Calculated properties

Ta5W (space group P4/mmm), (1 1 0) surface plane, film thickness 6.9 Å
functional: EAM (force field)
surface energy: 2.0 J/m^2

Ru2CoNi2Al3 (space group R3m), (11-20) surface plane, film thickness 6.1 Å
functional: r2SCAN+rVV10
E_vac − EF: 4.9 eV